With r2SCAN+rVV10, we obtain for a Ni substitutional on Ta (Ni_Ta) in θ-tantalum nitride (1 in 18) a substitution energy of 3.8 eV.

Calculations on a Ru substitutional on Mg (Ru_Mg) in chalcopyrite magnesium silicon phosphide (1 in 10) with HSE06 (remark: doubtful: it includes the strain energy of another functional's geometry) yield a substitution energy of 2.0 eV.

Calculations on a S substitutional on N (S_N) in orthorhombic Al4NPAs2 (Pmm2, No. 25) (1 in 4) with LDA yield a substitution energy of -0.2 eV.

Calculations on a Sn substitutional on In (Sn_In) (14-fold site) in rhombohedral Ca4MgIn3 (R-3m, No. 166) (1 in 12) with rMS-RPBEl (remark: doubtful: it includes the strain energy of another functional's geometry) yield a substitution energy of -0.4 eV.

With r²SCAN, we obtain for a Be substitutional on Ge (Be_Ge) in hexagonal Hf5Ge3 (P6_3/mcm, No. 193) (1 in 12) (remark: doubtful) a substitution energy of 1.6 eV.

Calculations on a Sb substitutional on Mg (Sb_Mg) in tetragonal Rb3MgH5 (I4/mcm, No. 140) (1 in 4) with PBEsol yield a substitution energy of 2.4 eV.

With SevenNet-0 (machine-learned potential), we obtain for a Ni substitutional on Pt (Ni_Pt) (next to 6 Y) in cubic Y6Pt13Ga4 (Im-3m, No. 229) (1 in 26) a substitution energy of 1.7 eV.

With PBEsol, we obtain for an As substitutional on Sb (As_Sb) in enargite-type Cu3SbS4 (1 in 4) a substitution energy of 0.2 eV.

With LDA, we obtain for a Sb substitutional on Si (Sb_Si) in HP-clinoenstatite magnesium metasilicate (1 in 12) (remark: doubtful: it includes the strain energy of another functional's geometry) a substitution energy of 6.7 eV.

With rev-vdW-DF2, we obtain for a Bi substitutional on Nb (Bi_Nb) (site 2 of 2) in hexagonal niobium diselenide (NbSe2) (P6_3/mmc, No. 194) (1 in 12) (remark: doubtful: it includes the strain energy of another functional's geometry) a substitution energy of 3.5 eV.

Calculations on Zr substituting for In in Nb3In (Pm-3n) (1 in 8) with r2SCAN+SOC (remark: doubtful) yield a substitution energy of 0.0 eV.

Calculations on a Ta substitutional on Mo (Ta_Mo) (site 2 of 2) in rhombohedral TiMoC (R3m, No. 160) (1 in 8) with AM05 (remark: doubtful: it includes the strain energy of another functional's geometry) yield a substitution energy of -0.3 eV.

Calculations on a La substitutional on Sr (La_Sr) in orthorhombic distrontium cuprate (Sr2CuO3) (Immm, No. 71) (1 in 10) with OFR2 (remark: doubtful: it includes the strain energy of another functional's geometry) yield a substitution energy of -1.7 eV.

With PET-OMat-S (machine-learned potential), we obtain for a Hg substitutional on Al (Hg_Al) (next to 3 P and 1 Si) in trigonal AlSiP (P3m1, No. 156) (1 in 18) a substitution energy of 1.8 eV.

With HSE06, we obtain for a Nb substitutional on Mo (Nb_Mo) in orthorhombic H2MoO3Cl2 (Pmn2_1, No. 31) (1 in 4) (remark: doubtful: it includes the strain energy of another functional's geometry) a substitution energy of -0.4 eV.

Calculations on a Cl substitutional on Se (Cl_Se) (next to 1 Cd, 2 Hg and 1 Zn) in monoclinic Cd2HgZn3Se6 (Cm, No. 8) (1 in 18) with PBEsol yield a substitution energy of 0.3 eV.

With rVV10, we obtain for an I substitutional on Se (I_Se) (site 2 of 3) in trigonal TaWSSe3 (P-3m1, No. 164) (1 in 18) a substitution energy of 0.1 eV.

Calculations on a vanadium substitutional on Mo in β-molybdenum diboride (R-3m, No. 166) (1 in 8) with PET-OMat-S (machine-learned potential) yield a substitution energy of -0.6 eV.

With PET-OMat-S+D3(BJ) (machine-learned potential), we obtain for a Te substitutional on Cl (Te_Cl) in rhombohedral Na3InCl6 (R-3, No. 148) (1 in 18) a substitution energy of 3.5 eV.

Calculations on a Si substitutional on As (Si_As) in trigonal In2Ga4As3Sb3 (P31m, No. 157) (1 in 9) with r²SCAN yield a substitution energy of 1.3 eV.

With SevenNet-l3i5+D3(BJ) (machine-learned potential), we obtain for a H substitutional on O (H_O) (site 1 of 3) in monoclinic sulfur trioxide (SO3) (P2_1/c, No. 14) (1 in 24) a substitution energy of 2.2 eV.

Calculations on a Se substitutional on Fe (Se_Fe) in rhombohedral LiLa2FeO6 (R-3, No. 148) (1 in 4) with PBEsol (remark: not the ground state) yield a substitution energy of 1.1 eV.

Calculations on an As substitutional on Sn (As_Sn) in cubic K2NbSnO6 (Fm-3m, No. 225) (1 in 4) with r2SCAN+SOC (remark: doubtful: it includes the strain energy of another functional's geometry) yield a substitution energy of 0.6 eV.

Calculations on a Ge substitutional on P (Ge_P) in ADP (H6PNO4) (I-42d, No. 122) (1 in 4) with HSE06 (remark: doubtful: it includes the strain energy of another functional's geometry) yield a substitution energy of 5.0 eV.